formula & symmetry & case & method & remark & result \\
\hline
Co & Fm$\bar{3}$m, cubic & H atom adsorption on the (111) surface, hcp-hollow adsorption of H midway between close-packed steps (type B, triangular microfacet), 3-fold coordinated by terrace Co, H–H spacing 7.3 Å in the step direction, unreconstructed vicinal (332) with 11.3 Å terraces & RPBE on rescaled PBEsol geometries & not checked against measurements & ΔE vs. lowest-energy terrace site 0.02 eV \\
Ru & P63/mmc & adsorbed atomic B on the (0001) surface, unreconstructed, with the B step (close-packed, with a triangular microfacet), on the vicinal (01-19) surface with terraces 10.5 Å wide on average, between A and B steps in turn, one B per 8.1 Å of step, with B at the step, in an hcp hollow, bonded to 1 Ru of the step's foot and 2 Ru of the terrace & r²SCAN+rVV10 on rescaled PBEsol geometries & not checked against measurements & ΔE vs. lowest-energy terrace site -0.16 eV \\
NiAl & Pm-3m & adsorbed atomic Cl on the (110) surface, unreconstructed, with the step along [1-11], on the vicinal (5 4 -1) surface with terraces 10.5 Å wide, one Cl per 9.9 Å of step, with Cl in the terrace's middle, bonded to 1 Al of the terrace and 2 Ni of the terrace & DFT (PBEsol) & not checked against measurements & E − E$_{terrace}$,min, lowest of 2 distinct values 0.00 eV; relative energy vs. the lowest-energy terrace site, larger of 2 distinct values 0.03 eV \\